PbHgMn2 (space group P4/mmm, No. 123); DFT-r2SCAN (remark: not the ground state; doubtful: it includes the strain energy of another functional's geometry); E_f: 0.17 eV per atom
AlGa2In2As5 (space group R3m, No. 160); DFT-PBEsol; E_f: -0.26 eV per atom
InSc2AlS6 (space group R3); DFT (LDA) (remark: doubtful: it includes the strain energy of another functional's geometry); E_f: -1.51 eV per atom
Nb3Zr2N5 (space group R-3m, No. 166); DFT-PBEsol (remark: doubtful: it includes the strain energy of another functional's geometry); E_f: -1.46 eV per atom
In3BP4 (space group R3m); PET-OMAD-S (machine-learned potential); E_f: 0.05 eV per atom
Hf2GeO6 (space group P-3m1, No. 164); TPSS (remark: doubtful: it includes the strain energy of another functional's geometry); E_f: -2.70 eV per atom
HgNdMgNa (space group F-43m, No. 216); DFT-PBEsol (remark: not the ground state); E_f: -0.13 eV per atom
SnHfPb2O6 (space group C2/m, No. 12); DFT-PBE (remark: doubtful: it includes the strain energy of another functional's geometry); E_f: -1.97 eV per atom
ZrTiPb2O6 (space group P4/mmm, No. 123); DFT-r2SCAN; E_f: -2.63 eV per atom
Ga2AsSb (space group Cm, No. 8); DFT-PBE (remark: doubtful: it includes the strain energy of another functional's geometry); E_f: 0.02 eV per atom
InBNP (space group Pmm2, No. 25); PET-OMat-S (machine-learned potential) (remark: doubtful: it includes the strain energy of another functional's geometry); E_f: 0.59 eV per atom
lithium orthogermanate (space group Cmcm, No. 63); DFT-PBE (remark: doubtful: it includes the strain energy of another functional's geometry); E_f: -1.95 eV per atom
Sn3GeO8 (space group R-3, No. 148); DFT-PBE; E_f: -1.50 eV per atom
In2GaAuSb4 (space group R3m); DFT-PBE; E_f: -0.03 eV per atom
Mo3ZrTe8 (space group Pm, No. 6); optB88-vdW (remark: doubtful: it includes the strain energy of another functional's geometry); E_f: -0.33 eV per atom
AlYSe3 (space group Imma, No. 74); revTPSS (remark: doubtful: it includes the strain energy of another functional's geometry); E_f: -1.28 eV per atom
PdPtTe2Se2 (space group Pm, No. 6); DFT-PBE (remark: doubtful: it includes the strain energy of another functional's geometry); E_f: -0.33 eV per atom
CrWSiN (space group Pmm2, No. 25); revPBE (remark: doubtful); E_f: -0.13 eV per atom
Ni2PdCo3 (space group P3m1, No. 156); DFT-PBE; E_f: 0.07 eV per atom
TiSiC2 (space group P63mc, No. 186); DFT-PBEsol; E_f: -0.09 eV per atom
AlGa4InN6 (space group Cm, No. 8); MS2 (remark: doubtful: it includes the strain energy of another functional's geometry); E_f: -0.49 eV per atom
nickel chloride (space group P-3m1, No. 164); rev-vdW-DF2; E_f: -0.76 eV per atom [experiment: NiCl2 (R-3m): formation enthalpy -75.5 kcal/mol, or -1.09 eV/atom (298 K)]
Si2GeSn (space group P3m1); DFT-r2SCAN; E_f: 0.16 eV per atom
GaAl4P5 (space group Imm2); DFT-PBEsol; E_f: -0.54 eV per atom
ReMo3S5Se3 (space group P3m1, No. 156); rev-vdW-DF2; E_f: -0.76 eV per atom
RuRhCo (space group Imm2); PET-OMat-S (machine-learned potential); E_f: 0.10 eV per atom
PtTaTe4 (space group P2/m, No. 10); PET-MAD-S 1.6 (machine-learned potential) (remark: doubtful: it includes the strain energy of another functional's geometry); E_f: -0.31 eV per atom
NbHfC2 (space group P4/mmm, No. 123); DFT-r2SCAN; E_f: -0.92 eV per atom
SrCaCd4Sb4 (space group C2/m); BLYP (remark: doubtful: it includes the strain energy of another functional's geometry); E_f: -0.52 eV per atom
SiGe (space group Pm); DFT-PBEsol; E_f: 0.02 eV per atom
AuSbO2 (space group R-3m); DFT-PBEsol; E_f: -0.63 eV per atom
CdHfSb2 (space group P3m1); MACE-MPA-0 (machine-learned potential); E_f: -0.01 eV per atom